Simulation summary

We ran r2SCAN+D3(BJ) on N (R-3c) (at 1 GPa) (remark: doubtful: the pseudopotential, basis or grid may have caused an error) and found that its atomic volume is 17 Å³/atom.

We ran optB86b-vdW on monoclinic Rh7Sn3 (C2/m, #12) (pressure: 9 GPa) and found that its computed band gap is 0.0 eV.

We ran PET-OMAD-S (machine-learned potential) on orthorhombic K2O (Pnma, #62) and found that its bulk modulus is 25 GPa.

We ran PET-OMAD-S (machine-learned potential) on CuCdHgGaSe4 (I-4) and found that its Hill shear modulus is 19.94 GPa, its isotropic Young's modulus in the Voigt–Reuss–Hill (VRH) scheme is 53.65 GPa, its elastic modulus C11 is 72.05 GPa, its elastic modulus C12 is 48.74 GPa, its elastic modulus C13 is 50.47 GPa and its elastic modulus C33 is 76.53 GPa.